Simulation summary

When a Zn atom (neighbours O at 1.81, 1.91 and 2.06 Å; nearest metal In at 2.82 Å; 4.38 Å from the defect) at an O vacancy holding one H (charge 0; as H on metal; the missing O was bonded to 2 In, 1 Ga and 1 Zn; nearest metals Zn at 2.0 Å, Ga at 2.2 Å, In at 2.6 Å, In at 2.9 Å and Ga at 3.2 Å) in low-density a-InGaZnO$_{4}$ (ρ = 4.75 g/cm³) is calculated with HSE06 on r2SCAN geometries (remark: not checked against measurements; a learned potential made the glass; the isotropic part lacks core polarization; this form is never the stable one in HSE06), the A$_{iso}$(⁶⁷Zn) is 13.0 MHz, the ⁶⁷Zn hyperfine tensor eigenvalue closest to zero is 12.4 MHz, the intermediate-magnitude ⁶⁷Zn A-tensor principal component is 12.7 MHz and the ⁶⁷Zn hyperfine coupling A$_{zz}$ (largest-magnitude principal value) is 13.9 MHz.